Relaxed structures from a DFT study of C on B's site next to C on B's site in BN (F-43m)

They can include metastable forms and reference structures, such as a clean host or a free molecule. Learned potentials proposed many of the starting structures, and made any amorphous part.

A periodic cell (B126C2N128, charge +2), relaxed in r2SCAN:
256
Lattice="-7.2192 7.2192 7.2192 7.2192 -7.2192 7.2192 7.2192 7.2192 -7.2192" pbc="T T T"
B 7.215 5.421 -5.414
B 5.416 7.219 -5.406
N 8.117 4.517 -4.517
N 6.316 6.319 -4.513
N 4.514 8.119 -4.514
B 3.606 3.606 -3.604
B 7.216 3.612 -3.613
B 5.412 5.414 -3.607
B 3.608 7.218 -3.609
N 4.512 2.707 -2.705
N 2.704 4.509 -2.704
N 6.317 4.512 -2.708
N 4.51 6.317 -2.707
B 3.615 1.808 -1.799
B 1.808 3.613 -1.796
B 5.416 3.609 -1.806
B 9.027 3.606 -1.813
B 3.609 5.416 -1.805
B 7.22 5.412 -1.808
B 5.412 7.22 -1.806
B 3.606 9.028 -1.809
N 0.907 0.909 -0.895
N 4.514 0.907 -0.897
N 2.712 2.713 -0.894
N 6.32 2.706 -0.903
N 9.941 2.691 -0.911
N 0.907 4.515 -0.896
N 4.514 4.514 -0.9
N 8.126 4.506 -0.905
N 2.706 6.32 -0.902
N 6.316 6.314 -0.901
N 4.508 8.124 -0.903
N 2.699 9.934 -0.908
B 0.015 0.03 0.015
B 3.615 0.005 0.004
B 1.818 1.817 0.013
B 5.422 1.806 0.001
B 9.031 1.795 -0.009
B 0.01 3.621 0.01
B 3.617 3.617 0.006
B 7.229 3.6 -0.011
B 1.808 5.423 0.004
B 5.416 5.414 -0.008
B 9.027 5.406 -0.003
B 3.602 7.228 -0.009
B 7.215 7.213 0
B 1.796 9.032 -0.008
B 5.407 9.024 -0.001
N 4.512 -0.901 0.903
N -0.897 0.906 0.903
N 2.712 0.91 0.908
N 6.32 0.901 0.901
N 9.942 0.894 0.887
N 0.911 2.715 0.911
N 4.519 2.722 0.918
N 8.13 2.699 0.895
N 11.738 2.693 0.888
N -0.899 4.513 0.904
N 2.722 4.521 0.919
N 6.323 4.509 0.902
N 9.932 4.504 0.897
N 0.904 6.322 0.905
N 4.511 6.321 0.904
N 8.112 6.309 0.913
N 2.702 8.128 0.898
N 6.311 8.109 0.915
N 0.894 9.936 0.894
N 4.506 9.928 0.901
N 2.699 11.737 0.895
N 0.893 13.543 0.893
B 3.606 -1.8 1.802
B 7.216 -1.809 1.808
B 10.821 -1.814 1.815
B 1.808 0.009 1.809
B 5.416 -0.002 1.805
B 9.027 -0.009 1.802
B 0.01 1.815 1.816
B 3.617 1.81 1.813
B 7.229 1.794 1.795
B 10.837 1.797 1.8
B -1.798 3.609 1.804
B 1.812 3.619 1.815
B 5.444 3.603 1.799
B 9.037 3.597 1.793
B 0 5.419 1.808
B 3.608 5.443 1.802
B 7.234 5.385 1.791
B 1.796 7.232 1.798
B 5.391 7.227 1.793
B -0.007 9.03 1.799
B 3.595 9.039 1.791
B 1.796 10.837 1.797
N 4.508 -2.706 2.706
N 8.117 -2.713 2.713
N 11.727 -2.709 2.709
N 2.704 -0.899 2.705
N 6.316 -0.903 2.708
N 9.926 -0.906 2.707
N 0.907 0.909 2.71
N 4.514 0.905 2.71
N 8.126 0.9 2.701
N -0.899 2.708 2.709
N 2.722 2.723 2.717
N 6.322 2.707 2.704
N 9.932 2.702 2.7
N 0.907 4.517 2.713
N 8.126 4.506 2.701
N -0.902 6.318 2.707
N 2.715 6.324 2.714
N 6.289 6.282 2.743
N -2.709 8.12 2.709
N 0.9 8.126 2.704
N 4.506 8.124 2.705
N -0.906 9.93 2.703
N 2.702 9.931 2.701
N 4.551 4.559 2.755
B 3.602 -3.6 3.601
B 7.215 -3.609 3.616
B 1.801 -1.802 3.607
B 5.412 -1.803 3.61
B 9.021 -1.808 3.613
B 0.001 0.002 3.614
B 3.608 0 3.611
B 7.22 -0.003 3.608
B -1.803 1.805 3.612
B 1.808 1.808 3.619
B 5.416 1.797 3.61
B 9.027 1.801 3.601
B -3.604 3.606 3.605
B 0 3.612 3.615
B 3.607 3.606 3.639
B 7.234 3.595 3.58
B -1.803 5.414 3.609
B 1.798 5.418 3.614
C 5.439 5.413 3.608
B -3.606 7.218 3.612
B -0.005 7.222 3.608
B 3.592 7.248 3.581
B 7.232 7.203 3.627
B -1.807 9.025 3.61
B 1.796 9.031 3.598
B 5.391 9.037 3.603
N 2.706 -2.707 4.509
N 6.316 -2.708 4.515
N 0.901 -0.902 4.513
N 4.51 -0.902 4.513
N 8.12 -0.902 4.513
N -0.903 0.902 4.514
N 2.706 0.903 4.516
N 6.316 0.904 4.51
N 9.923 0.905 4.509
N -2.707 2.707 4.511
N 0.904 2.709 4.517
N 4.511 2.709 4.517
N 8.112 2.717 4.505
N -0.902 4.511 4.514
N 2.715 4.519 4.52
N 6.288 4.547 4.478
N -2.707 6.317 4.512
N 0.904 6.317 4.512
N 4.569 6.317 4.512
N -4.512 8.121 4.517
N -0.902 8.122 4.511
N 2.715 8.115 4.505
N 6.288 8.087 4.547
N 0.904 9.925 4.508
N 4.511 9.925 4.508
B 7.234 -5.4 5.445
B 5.416 -3.601 5.415
B 3.608 -1.805 5.413
B 7.22 -1.801 5.417
B 1.801 -0.003 5.418
B 5.412 -0.002 5.415
B 9.021 0.003 5.412
B -0.003 1.802 5.419
B 3.602 1.795 5.424
B 7.215 1.805 5.409
B -1.807 3.609 5.415
B 1.796 3.602 5.427
B 5.391 3.597 5.422
B 9.022 3.614 5.405
B -3.606 5.416 5.414
B -0.005 5.412 5.417
B 3.592 5.385 5.444
B 7.232 5.431 5.398
B -5.399 7.226 5.422
B -1.803 7.22 5.416
B 1.798 7.215 5.411
C 5.439 7.221 5.416
B 0 9.022 5.41
B 3.607 9.028 5.386
N 6.322 -4.512 6.321
N 4.514 -2.71 6.315
N 2.704 -0.906 6.32
N 6.316 -0.901 6.317
N 0.897 0.897 6.323
N 4.508 0.901 6.319
N 8.117 0.908 6.312
N -0.906 2.703 6.322
N 2.702 2.702 6.324
N 6.311 2.719 6.305
N -2.709 4.513 6.316
N 0.9 4.508 6.322
N 4.506 4.509 6.32
N 8.1 4.527 6.302
N -4.512 6.321 6.317
N -0.902 6.315 6.318
N 2.715 6.31 6.31
N 6.289 6.351 6.282
N 0.908 8.116 6.312
N 4.55 8.074 6.27
B 5.444 -5.408 7.226
B 3.617 -3.615 7.212
B 5.416 -1.803 7.22
B 3.606 -0.005 7.223
B 7.216 0.004 7.217
B 1.796 1.796 7.228
B 5.407 1.803 7.22
B -3.615 3.616 7.213
B -0.007 3.604 7.226
B 3.595 3.595 7.234
B 7.21 3.616 7.214
B -5.416 5.424 7.215
B -1.807 5.414 7.22
B 1.796 5.402 7.227
B 5.391 5.407 7.232
B 0 7.214 7.217
B 3.607 7.191 7.223
N 4.512 -0.904 8.122
N 2.699 0.896 8.13
N 6.314 0.907 8.118
N 0.894 2.698 8.131
N 4.506 2.705 8.124
N -0.906 4.508 8.126
N 2.702 4.505 8.127
N 6.311 4.524 8.11
N 0.904 6.312 8.12
N 4.511 6.312 8.121
B 3.615 -1.81 9.021
B 1.803 -0.01 9.029
B 5.413 0.001 9.024
B -0.009 1.799 9.031
B 3.604 1.798 9.031
B -1.813 3.611 9.024
B 1.796 3.601 9.033
B 5.407 3.609 9.026
N 4.514 -2.712 9.922
N 2.707 -0.907 9.927
N 0.881 0.887 9.942
N -0.909 2.695 9.939
N 2.699 2.7 9.933
B 1.82 -1.812 10.822
B 1.803 1.8 10.839
N 2.707 -2.707 11.727
N 0.904 -0.902 11.732
N 0.893 2.697 11.739

A periodic cell (B126C2N128, charge +1, net moment 1 μB), relaxed in r2SCAN:
256
Lattice="-7.2192 7.2192 7.2192 7.2192 -7.2192 7.2192 7.2192 7.2192 -7.2192" pbc="T T T"
B 7.219 5.419 -5.411
B 5.418 7.223 -5.405
N 8.12 4.513 -4.513
N 6.317 6.318 -4.51
N 4.512 8.122 -4.511
B 3.609 3.609 -3.608
B 5.414 5.414 -3.608
B 3.608 7.22 -3.609
N 4.513 2.707 -2.707
N 2.71 4.515 -2.706
N 6.318 4.51 -2.707
N 4.511 6.318 -2.707
N 8.121 6.315 -2.705
N 6.314 8.12 -2.705
B 3.614 1.807 -1.802
B 1.814 3.62 -1.8
B 5.417 3.608 -1.806
B 9.03 3.603 -1.809
B 3.61 5.418 -1.806
B 7.22 5.411 -1.806
B 5.412 7.219 -1.805
B 3.605 9.029 -1.807
N 0.919 0.916 -0.888
N 4.514 0.903 -0.902
N 11.793 0.914 -0.89
N 2.714 2.712 -0.899
N 6.321 2.704 -0.905
N 9.942 2.693 -0.906
N 0.907 4.519 -0.9
N 4.514 4.513 -0.903
N 8.126 4.506 -0.903
N 2.706 6.321 -0.904
N 6.315 6.314 -0.901
N 4.508 8.124 -0.903
N 2.698 9.935 -0.906
B 0.033 0.026 0.037
B 3.614 0.002 0.003
B 1.819 1.815 0.011
B 5.42 1.801 -0.003
B 9.032 1.796 -0.008
B 0.008 3.625 0.01
B 3.615 3.611 -0.002
B 7.226 3.602 -0.008
B 1.803 5.421 -0.002
B 5.414 5.413 -0.006
B 9.022 5.409 0.002
B 3.602 7.225 -0.006
B 7.213 7.215 0.003
B 1.798 9.03 -0.005
B 5.408 9.023 0.002
B 3.605 10.832 -0.002
N 0.91 -0.896 0.912
N 4.513 -0.903 0.903
N 11.733 -0.902 0.901
N -0.891 0.915 0.921
N 2.714 0.905 0.908
N 6.321 0.9 0.9
N 9.942 0.898 0.889
N 0.909 2.714 0.909
N 4.516 2.707 0.903
N 8.128 2.701 0.897
N -0.903 4.518 0.907
N 2.712 4.511 0.903
N 6.319 4.506 0.899
N 9.926 4.509 0.902
N 0.895 6.32 0.895
N 4.507 6.317 0.9
N 8.107 6.312 0.916
N 2.702 8.126 0.898
N 6.31 8.11 0.914
N 0.896 9.934 0.896
N 4.508 9.925 0.904
N 2.701 11.734 0.899
B 3.609 -1.803 1.804
B 10.826 -1.808 1.808
B 1.814 0.004 1.815
B 5.417 -0.002 1.804
B 9.03 -0.005 1.799
B 0.008 1.814 1.82
B 3.615 1.803 1.807
B 7.226 1.796 1.797
B 10.834 1.804 1.805
B -1.803 3.618 1.814
B 1.805 3.612 1.808
B 5.43 3.593 1.788
B 9.029 3.603 1.799
B -0.004 5.418 1.805
B 3.594 5.424 1.788
B 7.216 5.392 1.802
B -1.807 7.221 1.805
B 1.792 7.22 1.792
B 5.39 7.221 1.802
B -0.003 9.028 1.802
B 3.603 9.025 1.802
B 1.8 10.831 1.802
N 4.511 -2.708 2.708
N 8.12 -2.709 2.709
N 11.73 -2.707 2.707
N 2.71 -0.902 2.711
N 6.318 -0.903 2.706
N 9.927 -0.903 2.706
N 0.907 0.905 2.714
N 4.514 0.902 2.709
N 8.126 0.901 2.702
N -0.903 2.711 2.714
N 2.712 2.708 2.707
N 6.319 2.703 2.702
N 9.926 2.707 2.705
N -2.709 4.516 2.711
N 0.897 4.51 2.706
N 4.537 4.506 2.702
N 8.117 4.51 2.706
N -0.903 6.319 2.708
N 2.684 6.311 2.679
N 6.269 6.283 2.743
N -2.709 8.122 2.708
N 0.902 8.122 2.704
N 4.51 8.113 2.71
N -0.903 9.93 2.704
N 2.707 9.925 2.705
B 3.607 -3.607 3.607
B 7.219 -3.606 3.614
B 1.804 -1.805 3.611
B 5.414 -1.804 3.609
B 9.024 -1.804 3.61
B 0 0 3.615
B 3.61 -0.002 3.613
B 7.22 -0.001 3.607
B -1.806 1.806 3.614
B 1.803 1.802 3.617
B 5.414 1.798 3.609
B 9.022 1.806 3.604
B -3.61 3.61 3.61
B -0.004 3.609 3.614
B 3.594 3.592 3.62
B 7.216 3.606 3.588
B -1.805 5.417 3.613
B 1.792 5.406 3.602
C 5.359 5.403 3.599
B -3.609 7.22 3.612
B 0 7.219 3.608
B 3.608 7.178 3.58
B 7.209 7.208 3.641
B -1.805 9.025 3.609
B 1.811 9.016 3.605
B 5.397 9.024 3.617
B 0.002 10.827 3.608
N 4.448 6.17 4.365
N 4.514 -4.514 4.513
N 8.13 -4.502 4.519
N 2.708 -2.709 4.512
N 6.317 -2.706 4.514
N 4.511 -0.903 4.514
N 8.121 -0.901 4.511
N 2.706 0.9 4.516
N 6.315 0.903 4.51
N 9.922 0.907 4.51
N -2.71 2.709 4.513
N 0.895 2.699 4.516
N 4.507 2.705 4.512
N 8.107 2.72 4.507
N -0.904 4.512 4.515
N 2.684 4.483 4.507
N 6.269 4.547 4.479
N 9.921 4.515 4.511
N -2.708 6.318 4.514
N 0.905 6.314 4.509
N 8.115 6.321 4.517
N -4.513 8.122 4.515
N -0.901 8.121 4.511
N 2.73 8.099 4.508
N 0.91 9.92 4.51
B 7.252 -5.378 5.441
B 5.418 -3.601 5.419
B 3.608 -1.805 5.416
B 7.22 -1.8 5.415
B 1.801 -0.003 5.419
B 5.412 -0.001 5.415
B 9.02 0.004 5.412
B -0.006 1.8 5.418
B 3.602 1.798 5.421
B 7.213 1.807 5.41
B -1.807 3.61 5.417
B 1.792 3.596 5.416
B 5.39 3.606 5.417
B 9.015 3.618 5.409
B -3.609 5.416 5.415
B 0 5.413 5.415
B 3.608 5.385 5.374
B 7.209 5.445 5.403
B -5.404 7.228 5.424
B -1.803 7.219 5.415
B 1.814 7.212 5.407
B 0.005 9.019 5.411
B 3.621 9.017 5.397
C 5.594 7.405 5.601
N 6.328 -4.494 6.33
N 4.512 -2.706 6.318
N 2.703 -0.904 6.322
N 6.314 -0.9 6.316
N 0.897 0.897 6.323
N 4.508 0.902 6.32
N 8.116 0.908 6.312
N -0.906 2.704 6.322
N 2.702 2.702 6.321
N 6.31 2.718 6.306
N -2.709 4.513 6.318
N 0.902 4.508 6.318
N 4.51 4.515 6.308
N 8.096 4.53 6.305
N -4.513 6.32 6.318
N -0.901 6.315 6.317
N 2.73 6.313 6.294
N 6.325 6.38 6.329
N 0.91 8.116 6.312
B 3.614 -3.61 7.219
B 5.413 -1.801 7.221
B 3.605 -0.002 7.224
B 7.214 0.003 7.215
B 1.798 1.8 7.226
B 5.408 1.806 7.219
B -0.003 3.606 7.223
B 3.603 3.606 7.221
B 7.209 3.617 7.214
B -5.416 5.423 7.219
B -1.805 5.413 7.22
B 1.811 5.409 7.212
B 5.397 5.422 7.22
B 0.005 7.215 7.215
B 3.621 7.202 7.213
B 5.437 -5.38 7.254
N 4.517 -4.503 8.132
N 4.509 -0.902 8.124
N 2.698 0.898 8.13
N 6.313 0.907 8.119
N 0.896 2.701 8.13
N 4.508 2.708 8.121
N -0.903 4.508 8.125
N 2.707 4.51 8.121
N 6.313 4.526 8.111
N 0.91 6.314 8.116
B 3.61 -1.805 9.025
B 1.796 -0.006 9.033
B -0.01 1.799 9.032
B 3.605 1.803 9.028
B -1.809 3.608 9.027
B 1.8 3.606 9.027
B 5.41 3.612 9.023
B 0.002 5.412 9.023
N 2.702 -0.904 9.93
N 0.877 0.89 9.945
N -0.906 2.696 9.941
N 2.701 2.703 9.929
B 1.807 -1.806 10.828
B 1.803 1.804 10.838
N -0.894 0.914 11.795

A periodic cell (B126C2N128), relaxed in r2SCAN:
256
Lattice="-7.2192 7.2192 7.2192 7.2192 -7.2192 7.2192 7.2192 7.2192 -7.2192" pbc="T T T"
B 7.264 5.403 -5.403
B 5.421 7.213 -5.41
N 8.192 4.585 -4.585
N 4.509 4.51 -4.51
N 6.323 6.31 -4.508
N 4.519 8.118 -4.504
B 9.013 5.401 -3.653
B 5.418 5.41 -3.634
B 3.612 7.217 -3.611
B 7.22 7.212 -3.61
B 3.608 10.828 -3.609
C 6.889 3.247 -3.246
N 4.457 2.707 -2.707
N 8.146 2.707 -2.707
N 6.283 4.464 -2.681
N 9.928 4.509 -2.711
N 4.519 6.304 -2.706
N 8.118 6.308 -2.712
N 2.708 8.12 -2.706
N 6.317 8.12 -2.705
C 6.889 2.167 -2.167
B 3.579 1.8 -1.8
B 10.832 1.804 -1.804
B 5.304 3.648 -1.766
B 9.055 3.628 -1.786
B 3.588 5.427 -1.805
B 7.238 5.408 -1.81
B 5.416 7.217 -1.808
B 3.608 9.025 -1.805
B 1.804 10.829 -1.802
N 6.283 2.733 -0.95
N 4.509 0.904 -0.904
N 11.733 0.901 -0.9
N 2.694 2.708 -0.897
N 9.928 2.703 -0.905
N 4.469 4.529 -0.885
N 8.129 4.507 -0.907
N 2.699 6.323 -0.902
N 6.316 6.302 -0.912
N 0.9 8.126 -0.899
N 4.512 8.118 -0.904
N 2.707 9.927 -0.902
N 0.903 11.73 -0.9
N 8.192 0.829 -0.829
B 0.004 0.002 -0.001
B 3.607 -0.002 0.003
B 7.264 0.011 -0.011
B 10.833 -0.007 0.007
B 1.797 1.804 0.004
B 5.418 1.78 -0.004
B 9.013 1.761 -0.013
B 12.633 1.802 0.003
B -0.003 3.61 0.004
B 3.588 3.609 0.013
B 7.238 3.604 -0.006
B 10.83 3.604 0.001
B 1.799 5.416 0.002
B 5.409 5.418 0.004
B 0.001 7.224 0.003
B 3.608 7.223 0
B 7.22 7.216 -0.004
B 1.803 9.031 0.005
B 0.001 10.829 0.008
N 0.908 -0.882 0.882
N 4.519 -0.897 0.897
N 8.127 -0.923 0.924
N 11.738 -0.908 0.909
N -0.902 0.901 0.905
N 2.71 0.908 0.899
N 6.323 0.906 0.896
N 9.948 0.897 0.923
N 0.898 2.708 0.907
N 4.519 2.708 0.89
N 8.118 2.702 0.894
N -0.903 4.516 0.908
N 2.699 4.512 0.909
N 6.316 4.502 0.888
N 9.927 4.51 0.902
N 0.901 6.321 0.907
N 4.511 6.317 0.903
N 8.121 6.313 0.899
N -0.903 8.131 0.918
N 2.708 8.124 0.904
N 6.316 8.117 0.898
N 0.899 9.931 0.912
N -0.896 11.728 0.91
B 3.613 -1.798 1.799
B 7.223 -1.806 1.807
B 10.827 -1.803 1.803
B 1.81 0.001 1.8
B 5.421 0.004 1.799
B 9.029 -0.005 1.806
B -0.002 1.801 1.808
B 3.612 1.803 1.803
B 7.22 1.804 1.798
B 10.833 1.797 1.809
B -1.805 3.609 1.808
B 1.799 3.609 1.811
B 5.416 3.606 1.803
B 9.023 3.602 1.8
B 0.001 5.417 1.81
B 3.608 5.414 1.809
B 7.22 5.41 1.802
B 1.813 7.217 1.803
B 5.414 7.219 1.806
B 0.019 9.03 1.811
B 3.611 9.03 1.805
B -1.801 10.854 1.81
B 1.793 10.873 1.818
N 4.514 -2.705 2.706
N 8.118 -2.711 2.712
N 2.729 -0.882 2.703
N 6.317 -0.9 2.706
N 9.929 -0.906 2.714
N 0.903 0.901 2.708
N 4.519 0.91 2.704
N 8.122 0.903 2.706
N -0.903 2.707 2.71
N 2.708 2.707 2.706
N 6.317 2.709 2.706
N 9.926 2.707 2.707
N -2.707 4.515 2.71
N 0.9 4.515 2.712
N 4.512 4.51 2.704
N 8.119 4.508 2.704
N -0.903 6.332 2.718
N 2.708 6.318 2.71
N 6.316 6.312 2.703
N 0.909 8.127 2.713
N 4.513 8.121 2.707
N 2.709 9.93 2.711
N -0.936 9.901 2.756
B 3.613 -3.609 3.61
B 7.216 -3.609 3.61
B 10.798 -3.605 3.605
B 5.414 -1.802 3.607
B 9.016 -1.802 3.609
B 3.614 0.004 3.602
B 7.217 0.003 3.607
B -1.804 1.803 3.612
B 1.804 1.802 3.609
B 5.415 1.807 3.608
B 9.023 1.804 3.607
B -0.001 3.61 3.612
B 3.608 3.609 3.611
B 7.218 3.608 3.61
B -1.803 5.417 3.614
B 1.803 5.419 3.617
B 5.414 5.412 3.611
B 9.018 5.409 3.61
B 0.019 7.225 3.616
B 3.611 7.219 3.616
B 7.216 7.216 3.61
B -1.915 8.986 3.572
B 1.835 9.005 3.591
N 4.517 -4.512 4.512
N 8.116 -4.512 4.512
N 6.316 -2.705 4.513
N 9.913 -2.702 4.513
N 4.514 -0.9 4.512
N 8.117 -0.899 4.513
N 2.707 0.902 4.512
N 6.316 0.905 4.512
N -2.708 2.707 4.512
N 0.902 2.707 4.512
N 4.511 2.707 4.512
N 8.122 2.707 4.512
N -4.511 4.514 4.512
N -0.902 4.514 4.511
N 2.707 4.512 4.513
N 6.316 4.51 4.512
N -2.7 6.329 4.512
N 0.899 6.326 4.517
N 4.514 6.314 4.513
N 8.117 6.313 4.512
N 2.709 8.125 4.517
N 6.316 8.119 4.512
N -0.936 8.17 4.487
B 7.216 -5.415 5.415
B 5.415 -3.61 5.415
B 9.012 -3.608 5.416
B 3.611 -1.805 5.409
B 7.216 -1.801 5.415
B 1.803 -0.005 5.408
B 5.414 0.002 5.414
B 9.018 0.006 5.415
B -0.001 1.804 5.413
B 3.608 1.805 5.414
B 7.218 1.807 5.415
B -1.804 3.612 5.412
B 1.804 3.612 5.415
B 5.415 3.607 5.417
B -3.607 5.417 5.416
B 0.001 5.421 5.415
B 3.614 5.41 5.423
B 7.217 5.411 5.418
B -1.801 7.224 5.44
B 5.414 7.217 5.418
B 1.793 7.232 5.459
N 8.118 -6.313 6.313
N 6.316 -4.511 6.319
N 4.513 -2.707 6.318
N 8.117 -2.705 6.32
N 2.708 -0.904 6.315
N 6.316 -0.898 6.322
N 0.9 0.899 6.313
N 4.512 0.904 6.321
N -0.903 2.707 6.315
N 2.708 2.707 6.319
N 6.317 2.706 6.319
N -2.7 4.515 6.31
N 0.903 4.514 6.317
N 4.519 4.505 6.321
N -4.509 6.321 6.311
N -0.896 6.324 6.314
N 2.729 6.297 6.322
N 6.317 6.315 6.318
B 1.813 -1.802 7.222
B 5.414 -1.805 7.219
B 3.608 0.001 7.216
B -1.805 1.806 7.217
B 1.799 1.805 7.214
B 5.416 1.809 7.222
B -3.605 3.617 7.216
B -0.002 3.613 7.216
B 3.612 3.611 7.222
B -5.409 5.419 7.219
B -1.798 5.42 7.216
B 1.81 5.414 7.225
B 5.421 5.411 7.226
N 4.514 -4.512 8.124
N 4.511 -0.902 8.122
N 2.699 0.902 8.116
N -2.705 2.707 8.12
N 0.898 2.707 8.118
N 4.519 2.706 8.135
N -4.49 4.517 8.102
N -0.902 4.513 8.12
N 2.71 4.506 8.126
B 3.608 -1.808 9.025
B 1.799 -0.002 9.023
B 5.409 -0.003 9.021
B -0.003 1.805 9.021
B 3.588 1.806 9.012
B -1.805 3.612 9.022
B 1.797 3.611 9.021
N 2.699 -0.909 9.927
N 0.898 0.9 9.924
N 4.469 0.886 9.91
N -0.903 2.706 9.925
N 2.694 2.707 9.922
B 3.588 -0.012 10.83
B -1.804 1.805 10.829
B 1.793 1.803 10.828
N 2.694 0.898 11.731
B 1.797 -0.003 12.635
